rev-vdW-DF2 run on the reaction CH3* → CH2* + H* on Si-terminated HfSi(210) (axes b < c < a) finished: r(C···H) of the scissile bond in the transition structure = 1.71 Å, magnitude of the TS imaginary frequency with the slab atoms held fixed = 1067 cm-1, net QTAIM charge on the adsorbate in the transition state = -1.10 e, ZPE difference between transition state and initial state = -0.16 eV
rev-vdW-DF2 run on the reaction Co(acac)* + O* → Co(CH3C(O)CHC(CH2)O)* + OH* on Co(0001), acac: acetylacetonate (remark: the barrier may be too low, as DFT didn't follow the whole path) finished: r(C···H) of the scissile bond in the transition structure = 1.55 Å, r(H···O) of the newly forming bond in the transition structure = 1.11 Å, magnitude of the TS imaginary frequency with the slab atoms held fixed = 623 cm-1, net QTAIM charge on the adsorbate in the transition state = -1.39 e, ZPE difference between transition state and initial state = -0.11 eV